Formula, Symmetry, Case, Functional, (V − V_0)/V_0 [%]
hexagonal SSeSnZn, P-6m2, at 1 GPa, rev-vdW-DF2, -5.428